Simulation summary

| Crystal | Symmetry | System | Theory | Remark | Substitution energy [eV] |
|---|---|---|---|---|---|
| Mo2Cr3Fe | R-3m, no. 166 | tungsten dopant on a molybdenum site (W_Mo), 1 out of 8 | MACE-MPA-0 (machine-learned potential) | - | -0.17 |
| potassium hydride | Fm-3m, no. 225 | cesium dopant on a potassium site (Cs_K), 1 out of 16 | DFT (PBEsol) | - | 0.22 |
| Cu3In | P63/mmc | Mg substituting for In, 1 in 6 | DFT (PBEsol) | - | -0.13 |
| Ba2IrO4 | I4/mmm, no. 139 | potassium dopant on a barium site (K_Ba), 1 out of 10 | hybrid DFT (HSE06) | - | 3.31 |
| Ba3MgY3Se8 | R-3m, no. 166 | phosphorus dopant on a selenium site (P_Se) (6-fold site), 1 out of 16 | DFT (PBEsol) | - | 0.90 |
| Pb6Se5Te | Pmmm, no. 47 | bromine dopant on a selenium site (Br_Se) (site 2 of 3), 1 out of 20 | PET-OMat-S (machine-learned potential) | - | -0.51 |
| L12 VRh3 | - | tin dopant on a vanadium site (Sn_V), 1 out of 8 | r2SCAN+SOC | - | 0.39 |
| Ba3SrNb2O9 | P-3m1, no. 164 | hydrogen dopant on an oxygen site (H_O) (6-fold site), 1 out of 18 | MACE-MPA-0 (machine-learned potential) | - | 4.39 |
| CsK2YbP2O8 | P-3m1, no. 164 | nitrogen dopant on an oxygen site (N_O) (site 1 of 2), 1 out of 16 | MACE-MPA-0 (machine-learned potential) | - | 4.64 |
| Ca3Pd2Au7 | C2/m, no. 12 | sodium dopant on a calcium site (Na_Ca) (20-fold site), 1 out of 9 | hybrid DFT (HSE06) | - | 1.52 |
| Sn2GeSi2 | P1, no. 1 | antimony dopant on a tin site (Sb_Sn) (site 2 of 4), 1 out of 12 | PET-OMAD-S+D3(BJ) (machine-learned potential) | - | 0.40 |
| infinite-layer SrCuO2 | - | tin dopant on a copper site (Sn_Cu), 1 out of 8 | DFT (r2SCAN) | doubtful | -0.84 |
| hexagonal GaTe | P63/mmc | Mn substituting for Te, 1 in 16 | rVV10 | - | 2.94 |
| L12-ordered Au3Cu | - | bismuth dopant on a gold site (Bi_Au), 1 out of 24 | PET-OMat-S (machine-learned potential) | - | 0.79 |
| six-layer hexagonal barium ruthenate | - | phosphorus dopant on an oxygen site (P_O) (site 2 of 2), 1 out of 18 | DFT (PBEsol) | - | 4.20 |
| Fe2Te | P-3m1, no. 164 | indium dopant on an iron site (In_Fe) (10-fold site), 1 out of 16 | r2SCAN+D3(BJ) | - | 0.99 |
| Y2Rh2In | C2/m, no. 12 | scandium dopant on an yttrium site (Sc_Y), 1 out of 12 | DFT (PBEsol) | doubtful: it relaxed to a cell whose proportions differ from the given one's by over 8% | 0.20 |
| Ti2SiMoC4 | P3m1 | Ge substituting for C (next to 1 Si and 3 Ti), 1 in 16 | WC | doubtful: it includes the strain energy of another functional's geometry | 2.47 |
| americium antimonide | R-3m, no. 166 | cadmium dopant on an antimony site (Cd_Sb), 1 out of 14 | DFT (LDA) | - | 2.16 |
| Sn3Ge4 | R-3m, no. 166 | aluminum dopant on a germanium site (Al_Ge) (site 2 of 4), 1 out of 24 | hybrid DFT (HSE06) | doubtful: it includes the strain energy of another functional's geometry | 0.54 |
| La9In3O2 | P-3m1, no. 164 | scandium dopant on an indium site (Sc_In) (site 2 of 2), 1 out of 6 | PET-OMAD-S (machine-learned potential) | - | 1.36 |
| In3Ga5P7As | Pmm2, no. 25 | lead dopant on a gallium site (Pb_Ga) (site 4 of 5), 1 out of 10 | hybrid DFT (HSE06) | doubtful: it includes the strain energy of another functional's geometry | 2.22 |
| Ta3Nb5P8 | Amm2, no. 38 | titanium dopant on a niobium site (Ti_Nb) (site 3 of 4), 1 out of 10 | DFT (PBEsol) | - | -0.13 |
| tetra-auricupride (AuCu) | - | vanadium dopant on a copper site, 1 out of 16 | vdW-DF2 | doubtful: it includes the strain energy of another functional's geometry | 0.32 |
| CaAg5F8 | I-4 | C substituting for F (2-fold site), 1 in 16 | SevenNet-0 (machine-learned potential) | - | 5.31 |
| Zr2WTiTe8 | P-1 | Ta substituting for Zr, 1 in 6 | r2SCAN+SOC | doubtful: it includes the strain energy of another functional's geometry | 1.68 |
| MgIn2Se4 | I-4 | Ge substituting for In (site 1 of 2), 1 in 10 | hybrid DFT (HSE06) | doubtful: it includes the strain energy of another functional's geometry | 1.89 |
| YAgS2 | P3m1, no. 156 | cadmium dopant on a silver site (Cd_Ag), 1 out of 9 | DFT (LDA) | doubtful: it includes the strain energy of another functional's geometry | 0.71 |
| tetragonal As2Cd | No. 98 | substitutional Br impurity at the As site, 1 out of 16 | DFT (PBEsol) | - | 0.59 |
| Ti2MnIr2NiAl2 | P-4m2 | Au substituting for Ir (site 1 of 2), 1 in 8 | optB88-vdW | doubtful: it includes the strain energy of another functional's geometry | 1.75 |
| AlB2-type magnesium diboride | - | phosphorus dopant on a boron site (P_B), 1 out of 48 | r2SCAN+rVV10 | - | -0.44 |
| Mg3Nb6O11 | P-3m1, no. 164 | lutetium dopant on a magnesium site (Lu_Mg) (6-fold site), 1 out of 6 | hybrid DFT (HSE06) | doubtful: it includes the strain energy of another functional's geometry | -0.01 |